Computed values

According to PBEsol on HSE06 geometries, interstitial H (charge -1; 3.5 Å into the amorphous SiO2 from the interface; nearest its centre are H at 0.0 Å, Si at 1.5 Å and O at 2.2 Å) in a stack of nitrided SiO2 on the (11-20) face of 4H-SiC (remark: atoms' shifts narrowly missed their lab check; one small model of the interface) has a defect-induced initial-state O 1s binding-energy shift for one atom 3.2 Å from the defect center (lower-valued of 2 site types at that distance) of -1.72 eV, an initial-state contribution to the defect-induced O 1s binding-energy shift ΔEB of an individual atom 3.2 Å from the defect center (algebraically higher of 2 distinct shifts at that distance) of -0.81 eV, an O 1s ΔBE due to the defect (initial state, single atom, r = 3.3 Å from the defect centre) of -0.59 eV, an O 1s ΔBE due to the defect (initial state, single atom, r = 3.4 Å from the defect centre) of -0.37 eV, an O 1s ΔBE due to the defect (initial state, single atom, r = 3.5 Å from the defect centre) of -0.49 eV and a Si 2p ΔBE due to the defect (initial state, single atom, r = 3.6 Å from the defect centre) of -0.61 eV.
At the PBEsol on HSE06 geometries level, an In vacancy with added 3 H (charge +2; 3.5 Å into the amorphous In2O3 from the interface; nearest its centre are H at 1.0 Å, O at 1.5 Å and H at 1.6 Å) in a stack of HfO2 on In2O3 (both amorphous) (remark: atoms' shifts narrowly missed their lab check; one small model of the interface; includes a wider rearrangement of the stack) shows an O 1s ΔBE due to the defect (initial state, single atom, r = 1.5 Å from the defect centre) of 0.13 eV, a defect-induced initial-state O 1s binding-energy shift for one atom 2.0 Å from the defect center (lower-valued of 2 site types at that distance) of 0.87 eV, an initial-state contribution to the defect-induced O 1s binding-energy shift ΔEB of an individual atom 2.0 Å from the defect center (algebraically higher of 2 distinct shifts at that distance) of 1.06 eV, an O 1s ΔBE due to the defect (initial state, single atom, r = 3.0 Å from the defect centre) of 0.06 eV, an O 1s ΔBE due to the defect (initial state, single atom, r = 3.1 Å from the defect centre) of -0.38 eV and a defect-induced initial-state In 3d binding-energy shift for one atom 3.2 Å from the defect center (lower-valued of 2 site types at that distance) of 0.03 eV.
At the PBEsol on HSE06 geometries level, an O vacancy (charge +2; 0.5 Å into the amorphous Al2O3 from the interface; nearest its centre are O at 1.6 Å, Al at 1.8 Å and O at 2.1 Å) in a stack of Al2O3 on SiO2 (both amorphous) (remark: atoms' shifts narrowly missed their lab check; one small model of the interface; includes a wider rearrangement of the stack) shows an O 1s ΔBE due to the defect (initial state, single atom, r = 1.6 Å from the defect centre) of 1.20 eV, an Al 2p ΔBE due to the defect (initial state, single atom, r = 1.8 Å from the defect centre) of 0.35 eV, an O 1s ΔBE due to the defect (initial state, single atom, r = 2.1 Å from the defect centre) of -1.23 eV, an Al 2p ΔBE due to the defect (initial state, single atom, r = 2.6 Å from the defect centre) of 0.66 eV, an O 1s ΔBE due to the defect (initial state, single atom, r = 2.7 Å from the defect centre) of 0.68 eV and an Al 2p ΔBE due to the defect (initial state, single atom, r = 2.7 Å from the defect centre) of 1.27 eV.
According to PBEsol on HSE06 geometries, a Si dangling bond (backed by two O and one Si) with P in place of the Si (charge 0; 1.5 Å into the amorphous SiO2 from the interface; nearest its centre are P at 0.0 Å, O at 1.6 Å and O at 1.6 Å) in a stack of Si0.75Ge0.25(110)/SiO2 heterostructure with the Si0.75Ge0.25 epitaxially strained to Si (remark: atoms' shifts narrowly missed their lab check; one small model of the interface) has an initial-state contribution to the defect-induced O 1s binding-energy shift ΔEB of an individual atom 3.7 Å from the defect center (algebraically higher of 2 distinct shifts at that distance) of 0.07 eV, an initial-state ΔBE(O 1s) due to the defect (avg. of 2 atoms, 3.8 Å from defect center) of 0.07 eV, an O 1s ΔBE due to the defect (initial state, single atom, r = 3.9 Å from the defect centre) of 0.07 eV, an O 1s ΔBE due to the defect (initial state, single atom, r = 4.1 Å from the defect centre) of -0.01 eV and a Si 2p ΔBE due to the defect (initial state, single atom, r = 4.1 Å from the defect centre) of 0.00 eV.
According to PBEsol on HSE06 geometries, a regular Si-Si bond with added 2 F (charge 0; 1.1 Å into the amorphous SiO2 from the interface; nearest its centre are Si at 1.2 Å, F at 1.4 Å and O at 1.5 Å) in a stack of SiO2 film on the Si(001) substrate (remark: atoms' shifts narrowly missed their lab check; one small model of the interface; atoms move off their sites) has an O 1s ΔBE due to the defect (initial state, single atom, r = 4.2 Å from the defect centre) of -0.08 eV, a Si 2p ΔBE due to the defect (initial state, single atom, r = 4.2 Å from the defect centre) of -0.11 eV, an O 1s ΔBE due to the defect (initial state, single atom, r = 4.7 Å from the defect centre) of 0.04 eV, an O 1s ΔBE due to the defect (initial state, single atom, r = 4.9 Å from the defect centre) of -0.09 eV, a Si 2p ΔBE due to the defect (initial state, single atom, r = 5.1 Å from the defect centre) of 0.01 eV and a Si 2p ΔBE due to the defect (initial state, single atom, r = 5.2 Å from the defect centre) of -0.09 eV.